DFT results

ULaO2Cl2 (No. 99), absolute temperature 300 K | r²SCAN+U | frequency below which heat is carried (50%) 66 cm-1 | frequency below which heat is carried (90%) 348 cm-1
Na6WP4 (P63mc), at 600 K | r2SCAN | frequency below which heat is carried (50%) 38 cm-1 | frequency below which heat is carried (90%) 94 cm-1
CaTa2O6 (C2/m), at 600 K | r2SCAN | frequency below which heat is carried (50%) 67 cm-1 | frequency below which heat is carried (90%) 351 cm-1
Ba4Mn3O10 (Cmce), at 600 K | r²SCAN+U | frequency below which heat is carried (50%) 55 cm-1 | frequency below which heat is carried (90%) 332 cm-1
SrMoN3 (P1), at 300 K | r2SCAN | frequency below which heat is carried (50%) 62 cm-1 | frequency below which heat is carried (90%) 163 cm-1
magnesium gallium sulfide (No. 166), absolute temperature 600 K | r²SCAN+rVV10 | frequency below which heat is carried (50%) 77 cm-1 | frequency below which heat is carried (90%) 133 cm-1
Nb2FeNiSn2 (I-42d), at 300 K | r2SCAN | frequency below which heat is carried (50%) 78 cm-1 | frequency below which heat is carried (90%) 178 cm-1
RuAg3Ca2O6 (No. 12), absolute temperature 300 K | r2SCAN | frequency below which heat is carried (50%) 87 cm-1 | frequency below which heat is carried (90%) 225 cm-1
tantalum(IV) oxide (No. 88), absolute temperature 300 K | r2SCAN | frequency below which heat is carried (50%) 70 cm-1 | frequency below which heat is carried (90%) 220 cm-1
Ba2Ca2BiPO (I4mm), at 300 K | r²SCAN+rVV10 | frequency below which heat is carried (50%) 37 cm-1 | frequency below which heat is carried (90%) 180 cm-1
Cs3Re3S4I4 (Fm-3m), at 300 K | r²SCAN+rVV10 | frequency below which heat is carried (50%) 16 cm-1 | frequency below which heat is carried (90%) 47 cm-1
MnNi3Mg3O8 (No. 166), absolute temperature 300 K | r²SCAN+U | frequency below which heat is carried (50%) 93 cm-1 | frequency below which heat is carried (90%) 246 cm-1
InP2S6 (No. 146), absolute temperature 300 K | r²SCAN+rVV10 | frequency below which heat is carried (50%) 34 cm-1 | frequency below which heat is carried (90%) 64 cm-1
LaTiAsO2 (Cmcm), at 300 K | r2SCAN | frequency below which heat is carried (50%) 80 cm-1 | frequency below which heat is carried (90%) 184 cm-1
BaSrNI (R-3m), at 300 K | r²SCAN+rVV10 | frequency below which heat is carried (50%) 52 cm-1 | frequency below which heat is carried (90%) 117 cm-1
ScSiSe3 (No. 148), absolute temperature 300 K | r²SCAN+rVV10 | frequency below which heat is carried (50%) 49 cm-1 | frequency below which heat is carried (90%) 96 cm-1
gadolinium zirconate (No. 12), absolute temperature 300 K | r2SCAN | frequency below which heat is carried (50%) 47 cm-1 | frequency below which heat is carried (90%) 171 cm-1
vuagnatite (CaAlSiO5H), absolute temperature 300 K | r2SCAN | frequency below which heat is carried (50%) 101 cm-1 | frequency below which heat is carried (90%) 225 cm-1
CuAuS (Cmcm), at 300 K | r2SCAN | frequency below which heat is carried (50%) 33 cm-1 | frequency below which heat is carried (90%) 143 cm-1
SnMgCu2Te4 (No. 121), absolute temperature 300 K | r²SCAN+rVV10 | frequency below which heat is carried (50%) 28 cm-1 | frequency below which heat is carried (90%) 67 cm-1
monoclinic WO3 (P21/c), at 600 K | r2SCAN | frequency below which heat is carried (50%) 83 cm-1 | frequency below which heat is carried (90%) 391 cm-1
nickelphosphide (trinickel phosphide), absolute temperature 600 K | r2SCAN | frequency below which heat is carried (50%) 63 cm-1 | frequency below which heat is carried (90%) 124 cm-1
TaTi3N4 (No. 221), absolute temperature 600 K | r2SCAN | frequency below which heat is carried (50%) 90 cm-1 | frequency below which heat is carried (90%) 234 cm-1
RuFeBa2O6 (No. 225), absolute temperature 300 K | r²SCAN+U | frequency below which heat is carried (50%) 81 cm-1 | frequency below which heat is carried (90%) 254 cm-1